Compound	Space group	System	Functional	Remark	Result
IrAl3	P63/mmc	Co substituting for Al (11-fold site), 4.17% Co	LDA	-	mean density of states in a window of roughly ±0.4 eV centred on EF 0.219 states/eV per atom
tetragonal Ni2HfSi2	I4/mmm, No. 139	Ta dopant on a Hf site, site fraction 1/9	GGA-PBEsol	-	mean density of states in a window of roughly ±0.4 eV centred on EF 0.537 states/eV per atom
Ti4Zn	I4/mmm	-	HISS	-	mean density of states in a window of roughly ±0.4 eV centred on EF 0.703 states/eV per atom
Ni2In3	P-3m1	Mg substituting for Ni, 1 in 12	optPBE-vdW	-	mean density of states in a window of roughly ±0.4 eV centred on EF 0.358 states/eV per atom
cubic NbTaBa2O6	Fm-3m, No. 225	-	HSEsol	-	mean density of states in a window of roughly ±0.4 eV centred on EF 0.228 states/eV per atom
rhombohedral Tl13Na3K8	R-3m, No. 166	Ba dopant on a K site (12-fold site), site fraction 1/8	r²SCAN+SOC	-	mean density of states in a window of roughly ±0.4 eV centred on EF 0.228 states/eV per atom
trigonal Ru2Sr3LiO9	P-3, No. 147	-	vdW-DF2	-	mean density of states in a window of roughly ±0.4 eV centred on EF 0.605 states/eV per atom
C15 LaRh2	Fd-3m	Au substituting for Rh, 1 in 16	r²SCAN	doubtful: the average over energy may be far from the value at the Fermi level itself, and can even change the other way	mean density of states in a window of roughly ±0.4 eV centred on EF 0.563 states/eV per atom
tetragonal Ir7Mn	I4/mmm, No. 139	vanadium dopant on a Mn site, site fraction 1/4	GGA-PBEsol	-	mean density of states in a window of roughly ±0.4 eV centred on EF 0.894 states/eV per atom; DOS spin polarization near EF 5.05 %; total spin moment per cell 3.148 μB; largest single-site spin moment (m_max) 2.970 μB
tetragonal Ir5ZrP	P4/mmm, No. 123	Hf dopant on a Zr site, site fraction 1/4	SG4	-	mean density of states in a window of roughly ±0.4 eV centred on EF 0.606 states/eV per atom
monoclinic Ni5Pt5Co2	C2/m, No. 12	-	HSEsol	doubtful: the cells may be in different spin or electronic states, so their differences needn't come from the stated change	mean density of states in a window of roughly ±0.4 eV centred on EF 0.383 states/eV per atom; DOS spin polarization near EF -37.87 %
HfTiPd4Al2	P-6m2	-	HSE12s	-	mean density of states in a window of roughly ±0.4 eV centred on EF 0.469 states/eV per atom
tetragonal Ga3ZnRh4La2	P-4m2, No. 115	Ni dopant on a Zn site, site fraction 1/4	GGA-PBEsol	-	mean density of states in a window of roughly ±0.4 eV centred on EF 0.554 states/eV per atom
In2AlTe4	I-42m	-	HSE	-	mean density of states in a window of roughly ±0.4 eV centred on EF 0.265 states/eV per atom
AuInBi	P3m1	Ga substituting for In (site 1 of 3), 1 in 12	r²SCAN	-	mean density of states in a window of roughly ±0.4 eV centred on EF 0.384 states/eV per atom
Sc3Pt3CuGe2	P31m	Zr substituting for Sc, 1 in 9	r²SCAN	-	mean density of states in a window of roughly ±0.4 eV centred on EF 0.502 states/eV per atom